MgSnN2 [Cm] was studied in r²SCAN, where its average volume per atom equals 14 Å³ per atom.
Within r²SCAN, ScPt2Al [P63/mmc] is found to have an average volume per atom of 17 Å³ per atom.
Within HSE06, ScIr3B2 [P6/mmm] is found to have an average volume per atom of 13 Å³ per atom.
Mg2Hg2SSeTe2 [Cmm2] was studied in LDA, where its average volume per atom equals 29 Å³ per atom.
Within r²SCAN, Ga2SiTe [I-42d] (+1% uniaxial deformation along [001]) is found to have an average volume per atom of 26 Å³ per atom.
SrRuTeO6 [P312] was studied in optB88-vdW, where its average volume per atom equals 14 Å³ per atom.
TiTaAgAl5 [P4/mmm] was studied in PBEsol, where its average volume per atom equals 16 Å³ per atom.
Within PET-MAD-S 1.6 (machine-learned potential), NbSbP2O10 [P4mm] (-0.8% biaxial strain parallel to (001)) is found to have an average volume per atom of 12 Å³ per atom.
Within PBEsol, Rb2NaAuO [P4/mmm] is found to have an average volume per atom of 28 Å³ per atom.
Sr2CdPbTe4 [P2/m] was studied in r²SCAN, where its average volume per atom equals 35 Å³ per atom.
Within r2SCAN+D4, AgBiO2 [C2/m] is found to have an average volume per atom of 18 Å³ per atom.
BaCu2O3 [Cmmm] was studied in HSEsol, where its average volume per atom equals 14 Å³ per atom.